(031) orthorhombic NiIr2 surface (Immm)
functional: the study of adsorption in HSE06+D4 (starting from r2SCAN's structures)
E_ads(N) from HSE06+D4: -0.67 eV
E_ads(O) from HSE06+D4: 0.07 eV
nitrogen adsorption energy minus oxygen adsorption energy using HSE06 with the D4 dispersion correction: -0.73 eV

(100) cubic Ni12In4N3 surface (Im-3m)
functional: the study of adsorption in HSE06+D4 (starting from r2SCAN's structures)
E_ads(N) from HSE06+D4: -1.64 eV
E_ads(O) from HSE06+D4: -1.26 eV
nitrogen adsorption energy minus oxygen adsorption energy using HSE06 with the D4 dispersion correction: -0.37 eV

(10-10) hexagonal Zr15WN16 surface (P-6m2)
functional: the study of adsorption in HSE06+D4 (starting from r2SCAN's structures)
E_ads(N) from HSE06+D4: -1.63 eV

MgMo9Zn7Al18Ge (P1), (100) surface
functional: the study of adsorption in HSE06+D4 (starting from r2SCAN's structures)
E_ads(N) from HSE06+D4: -1.53 eV